Simulation summary

Within MACE-MPA-0 (machine-learned potential), a neutral Pt-on-Ni antisite (site 2 of 2) in FePtNi2 (space group I4/mmm) (48-atom cell, from the pure elements) is found to have a defect formation enthalpy ΔH$_f$ of -0.02 eV.

Within r2SCAN-L, neutral V$_{La}$ (next to 10 La, 3 Sb and 2 Sn) in La$_{10}$Sb$_3$Sn$_3$ (space group No. 189) (supercell size: 32 atoms, reference: pure elements) (remark: doubtful: it includes the strain energy of another functional's geometry) is found to have a defect formation enthalpy ΔH$_f$ of 2.25 eV.

Within DFT-PBEsol, a neutral Ag vacancy (site 2 of 5) in Ag12CuIn3 (space group P4/mmm) (32-atom cell, from the pure elements) is found to have a defect formation enthalpy ΔH$_f$ of 0.76 eV.

A neutral Pt-on-Zn antisite in WPt6Zn (space group P4/mmm) (32-atom cell, from the pure elements) was studied in vdW-DF2, where its defect formation enthalpy ΔH$_f$ equals 1.25 eV.

Within MACE-MPA-0 (machine-learned potential), neutral Y$_{Pd}$ (site 3 of 4) in Nb$_2$Pd$_9$Y (space group No. 139) (supercell size: 24 atoms, reference: pure elements) is found to have a defect formation enthalpy ΔH$_f$ of 1.03 eV.

Within DFT (LDA), neutral vanadium on the Al site (14-fold site) in Al$_3$V$_2$ (space group No. 12) (supercell size: 30 atoms, chemical potential limit: V-rich) (remark: doubtful: it includes the strain energy of another functional's geometry) is found to have a defect formation enthalpy ΔH$_f$ of 0.41 eV.

Neutral V$_{Ag}$ (6-fold site) in Ag$_8$In$_3$Sr$_3$ (space group No. 12) (supercell size: 28 atoms, reference: pure elements) was studied in PET-OMat-S (machine-learned potential), where its defect formation enthalpy ΔH$_f$ equals 0.47 eV.

Within mBEEF, neutral V$_{Ag}$ in Ag$_2$Ga$_5$Mg (space group No. 55) (supercell size: 32 atoms, reference: pure elements) (remark: doubtful: it includes the strain energy of another functional's geometry) is found to have a defect formation enthalpy ΔH$_f$ of 0.01 eV.

Within DFT-r2SCAN, neutral V$_{Mg}$ (site 1 of 4) in ordered Mg$_{0.5}$Cd$_{0.25}$Zn$_{0.25}$O (space group No. 6) (supercell size: 32 atoms, reference: pure elements) is found to have a defect formation enthalpy ΔH$_f$ of 8.60 eV.

Neutral V$_{Sb}$ (site 2 of 2) in As$_4$In$_7$PSb$_2$ (space group No. 1) (supercell size: 28 atoms, reference: pure elements) was studied in r2SCAN+SOC (remark: doubtful: it includes the strain energy of another functional's geometry), where its defect formation enthalpy ΔH$_f$ equals 2.51 eV.

Within r2SCAN+D3(BJ), neutral Xe$_{i}$ in I (space group No. 13) (supercell size: 32 atoms, reference: pure elements) (remark: doubtful: it includes the strain energy of another functional's geometry) is found to have a defect formation enthalpy ΔH$_f$ of 1.90 eV.

Within DFT-HSE06, a neutral P-on-As antisite in InBPAs (space group Pmm2) (32-atom cell, from the pure elements) (remark: doubtful: it includes the strain energy of another functional's geometry) is found to have a defect formation enthalpy ΔH$_f$ of -0.21 eV.